Calculated properties

Q: What does r²SCAN give for orthorhombic CaGe₃S₄ (space group Cmcm)?
A: The calculated least direct gap is 0.79 eV.

Q: What does HSE give for orthorhombic selenium(IV) fluoride (space group P2₁2₁2₁)?
A: The calculated least direct gap is 6.21 eV and the calculated band gap with spin-orbit coupling is 6.07 eV.